| Crystal | Symmetry | Theory | Result |
|---|---|---|---|
| elpasolite CrF6KRb2 | - | r²SCAN+U | Cr magnetic moment 2.41 Bohr magnetons |
| GaNb6Sn | Pm-3 | r²SCAN | Nb magnetic moment 0.15 Bohr magnetons |
| Cr2O8SnTl | C2/m | r²SCAN+U | Cr magnetic moment 0.43 Bohr magnetons |
| Ag3UBr2Cl6 | C2/m | r²SCAN+U | U magnetic moment 1.15 Bohr magnetons |
| Co5IrNi4 | P1 | r²SCAN | Ir magnetic moment 0.71 Bohr magnetons |
| Mo2O8PaSr | I-4 | r²SCAN+U | Pa magnetic moment 0.19 Bohr magnetons |
| Li7CmO6 | P1 | r²SCAN | Cm local moment mCm 4.97 Bohr magnetons |
| Sc2NiAl3 | P63/mmc | r²SCAN | Sc magnetic moment 0.26 Bohr magnetons; Ni magnetic moment 0.11 Bohr magnetons |
| CuCrVS4 | Imma | r²SCAN | Cu magnetic moment -0.17 Bohr magnetons; Cr magnetic moment 2.74 Bohr magnetons; V magnetic moment 1.45 Bohr magnetons |
| RbCuPuCl5 | C2/c | r²SCAN+U | Cu magnetic moment -0.03 Bohr magnetons; Pu magnetic moment 4.75 Bohr magnetons |
| Hf2ZrCoIr2Al3 | Amm2 | r²SCAN | Co magnetic moment 0.91 Bohr magnetons |
| K2MgCrF6 | I4/mmm | r²SCAN+U | Cr magnetic moment 3.12 Bohr magnetons |
| FeInZr2 | P4/mmm | r²SCAN | Zr magnetic moment -0.34 Bohr magnetons; Fe magnetic moment 2.06 Bohr magnetons; In magnetic moment 0.03 Bohr magnetons |
| Fe2Gd2I | P63/mmc | r²SCAN | Gd magnetic moment 7.37 Bohr magnetons; Fe magnetic moment -2.43 Bohr magnetons |
| Fe3Pt6Rh | P21/m | r²SCAN | Rh magnetic moment 1.04 Bohr magnetons |
| KTl2MnBr6 | P-1 | r²SCAN+U+rVV10 | Mn magnetic moment 4.01 Bohr magnetons |
| Ni9Sc2Zr | R-3m | r²SCAN | Sc magnetic moment -0.06 Bohr magnetons; Zr magnetic moment -0.08 Bohr magnetons |
| Br7Mn2Na2 | C2/m | r²SCAN+U+rVV10 | Mn magnetic moment 4.24 Bohr magnetons |
| CrHf2Ni9 | P4/mmm | r²SCAN | Cr magnetic moment 2.63 Bohr magnetons |
| CoRh7 | Fm-3m | r²SCAN | Co magnetic moment 2.33 Bohr magnetons |
| Fe4La5NiO15 | C2/m | r²SCAN+U | Ni magnetic moment 1.43 Bohr magnetons |
| K2O3Pu | C2/m | r²SCAN+U | Pu magnetic moment 3.62 Bohr magnetons |
| CsI6PuTl2 | R3 | r²SCAN+U | Pu magnetic moment 4.93 Bohr magnetons |
| K3CeV2O8 | P-3m1 | r²SCAN+U | Ce magnetic moment 0.94 Bohr magnetons |
| CrMn8Zr3 | P1 | r²SCAN | Cr magnetic moment -3.45 Bohr magnetons |
| AgO6Pd3 | Cmmm | r²SCAN | Ag magnetic moment 0.31 Bohr magnetons |
| RhPd6Ag | C2/m | r²SCAN | Rh magnetic moment 1.38 Bohr magnetons |
| AsCoRh | Pnma | r²SCAN | Co magnetic moment 0.85 Bohr magnetons; Rh magnetic moment 0.06 Bohr magnetons |
| BaBi2S6U | R-3 | r²SCAN+rVV10 | U magnetic moment 1.89 Bohr magnetons; S magnetic moment -0.02 Bohr magnetons |
| F9Li4Zn2 | P-3c1 | r²SCAN | Zn magnetic moment 0.15 Bohr magnetons |
| LuCuB5O10 | Ibam | r²SCAN | Cu magnetic moment 0.71 Bohr magnetons |
| EuMo2Ge2N | P4/mmm | r²SCAN | Eu magnetic moment 6.67 Bohr magnetons; Mo magnetic moment -0.12 Bohr magnetons |